First-principles data

one O atom filling a monovacancy 3.1 Å beneath the W(100) surface, structural relaxation displaces oxygen from the site; rev-vdW-DF2 (remark: this method missed its lab check on pure metals); formation energy of substitutional O on the W site relative to H2O(g) − H2(g) and W(s): 2.88 eV; ΔE_seg (this site minus the equivalent site at 4.6 Å depth): -0.36 eV
Co substituting for one Ir atom 2.2 Å beneath the stepped Ir(211) surface; rev-vdW-DF2 (remark: this method missed its lab check on pure metals); E_f(Co_Ir) referenced to solid Ir and FM bulk Co: -0.12 eV; ΔE_seg (this site minus the equivalent site at 4.6 Å depth): -0.34 eV
germanium substituting for a single nickel atom 4.4 Å beneath the nickel-terminated (100) surface of delta-Ni2Si, crystal axes b, a, c in order of increasing length; r2SCAN+rVV10 on rescaled rev-vdW-DF2 geometries (remark: the same calculation in rev-vdW-DF2 missed its lab check on pure metals; the clean slab may be magnetic); Ge-for-Ni substitutional energy E_subst (reference states: pure solid Ge, pure ferromagnetic solid Ni): 2.39 eV
one Cu-for-Si substitution 5.6 Å deep in ZrSi2(021) with Si termination, axes c < a < b; r2SCAN+rVV10 on rescaled rev-vdW-DF2 geometries (remark: the same calculation in rev-vdW-DF2 missed its lab check on pure metals; run without spin, though it may be magnetic); Cu_Si defect formation energy with chemical potentials from solid Cu and solid Si: 0.93 eV
substitutional Zn at the Ti site 1.3 Å below the Al-terminated γ-TiAl(110) surface, planes indexed using the cell with four atoms; r2SCAN+rVV10 on rescaled rev-vdW-DF2 geometries (remark: the same calculation in rev-vdW-DF2 missed its lab check on pure metals; the slab may have a lower magnetic state); Zn_Ti defect formation energy with chemical potentials from solid Zn and solid Ti: 0.44 eV; ΔE_seg (this site minus the equivalent site at 4.2 Å depth): 0.02 eV
Hf in place of one Si atom 1.5 Å below the Si-terminated IrSi(011) surface, axes b < a < c; RPBE on rescaled rev-vdW-DF2 geometries (remark: the same calculation in rev-vdW-DF2 missed its lab check on pure metals; a whole plane shifted sideways, so it may depend on the slab's size); Hf_Si defect formation energy with chemical potentials from solid Hf and solid Si: 0.50 eV
B-doped Ti(0001) (one substitutional B in the topmost layer); rev-vdW-DF2 (remark: this method missed its lab check on pure metals; magnetic, but relaxed without spin); ΔE_sub (B from BH3(g) − 3/2 H2(g), Ti to Ti(s)): -1.13 eV; ΔE_seg (this site minus the equivalent site at 4.5 Å depth): -0.39 eV
Rh_Ni defect 3.8 Å beneath the Si-terminated (111) surface of NiSi2; RPBE on rescaled rev-vdW-DF2 geometries (remark: the same calculation in rev-vdW-DF2 missed its lab check on pure metals); Rh-for-Ni substitutional energy E_subst (reference states: pure solid Rh, pure ferromagnetic solid Ni): -0.65 eV
CoAl(110) slab with one Ti atom substituted at the Al site 2.1 Å below its Al/Co-terminated surface; RPBE on rescaled rev-vdW-DF2 geometries (remark: the same calculation in rev-vdW-DF2 missed its lab check on pure metals); Ti_Al defect formation energy with chemical potentials from solid Ti and solid Al: -0.21 eV; ΔE_seg (this site minus the equivalent site at 4.1 Å depth): -0.20 eV
Br in place of one Cu atom 2.5 Å below the Cu(110) surface; r2SCAN+rVV10 on rescaled rev-vdW-DF2 geometries (remark: the same calculation in rev-vdW-DF2 missed its lab check on pure metals); substitution energy ΔE_sub (Br source: HBr gas minus 0.5 H2, Cu sink: solid Cu): 2.48 eV; ΔE_seg (this site minus the equivalent site at 3.7 Å depth): -0.10 eV
N in place of one Si atom in the top plane of the Si-terminated MnP-type RhSi(011) surface, lattice parameters b < a < c, N moves off the lattice site on relaxation; rev-vdW-DF2 (remark: this method missed its lab check on pure metals; metastable, as the impurity lies lower away from the site); ΔE_sub (N from NH3(g) − 3/2 H2(g), Si to Si(s)): 3.63 eV; ΔE_seg (this site minus the equivalent site at 4.2 Å depth): -1.00 eV
W substituting for one Mo atom 0.7 Å beneath the stepped Mo(321) surface; r2SCAN+rVV10 on rescaled rev-vdW-DF2 geometries (remark: the same calculation in rev-vdW-DF2 missed its lab check on pure metals); W_Mo defect formation energy with chemical potentials from solid W and solid Mo: 0.19 eV; ΔE_seg (this site minus the equivalent site at 4.0 Å depth): 0.17 eV